Simulation summary

DFT (PBE) predicts that Ta3ZrNb2N3 [Cm] (remark: doubtful: it includes the strain energy of another functional's geometry) has a formation energy referenced to the P31m phases of TaNbN and TaZrN of -10.08 meV per atom.